## Si3H (R-3m)
r2SCAN+rVV10 results
average QTAIM atomic volume of Si: 19.6 Å³
average QTAIM atomic volume of H: 12.8 Å³

## SnZn₂Ba₂ (No. 65)
r2SCAN results
lightness (L*): 72
CIELAB red-green coordinate a*: 0.00
colour coordinate b*: -3
metric chroma C*_ab: 3

## InNa₂SbCl₆ (No. 146)
r2SCAN+rVV10 shifted to the HSE06 gap results
refractive index for 589 nm light polarised normal to the c axis: 2.08
refractive index along the c axis at 589 nm: 2.07

## GaICl (C2/m)
r2SCAN+rVV10 shifted to the HSE06 gap results
RI at 589 nm (52° from the c axis): 1.98
n_b(589 nm): 2.23
refractive index at 589 nm for light polarized at 35° to a: 2.24

## SnAl₃Pd₄La₂ (No. 115)
r2SCAN results
hyperbolic spectral bandwidth Δ(ħω): 0.00 eV
average interband ε₂ between 800 and 2500 nm: 42

## AlZnLa₂ (No. 225)
r2SCAN results
NN La–Al separation: 3.29 Å
NN La–Zn separation: 3.29 Å

## Pd₅BaGe₃ (No. 63)
r2SCAN results
DOS at the Fermi level: 0.40 per eV per atom

## Ti₉C₂N₄ (No. 165)
r2SCAN results
number of 3d electrons per titanium atom in filled states: 2.7
barycentre of the filled part of the Ti 3d band referenced to the Fermi energy: -2.32 eV
number of 2p electrons per carbon atom in filled states: 3.4
barycentre of the filled part of the C 2p band referenced to the Fermi energy: -3.46 eV
number of 2p electrons per nitrogen atom in filled states: 4.2
barycentre of the filled part of the N 2p band referenced to the Fermi energy: -5.01 eV

## Sn₆Fe₄Y (No. 121)
r2SCAN results
net magnetization: 0.48 T
spin polarization P at the Fermi energy: 4 %

## VPuNaCl₆ (No. 163)
HSE06 results
calculated direct gap E_g^dir: 2.79 eV

## Ba2Au6AlGe (Immm)
r2SCAN results
imaginary part of the interband dielectric function at 0.5 eV: 53
imaginary part of the interband dielectric function at 0.75 eV: 44
imaginary part of the interband dielectric function at 1 eV: 26
imaginary part of the interband dielectric function at 1.25 eV: 16
imaginary part of the interband dielectric function at 1.5 eV: 15
imaginary part of the interband dielectric function at 2 eV: 10

## NaAmO2 (I41/amd)
r2SCAN results
lightness (L*): 31
CIELAB red-green coordinate a*: -6
colour coordinate b*: -14
metric chroma C*_ab: 15